DFT results

crystal	space group	functional	resistivity–mean free path product along the worst axis [×10⁻¹⁶ Ω m²]
Pd4Cu2Au5	C2/m, #12	r²SCAN	14.8